Q: What does DFT-LDA give for ZrSi2O6 (C222) (+2.4% biaxial strain in the (001) plane, other dimensions held)?
A: The energy relative to the unstrained cell is 12.15 meV/atom and the mean in-plane stress, positive in tension is 5.012 GPa.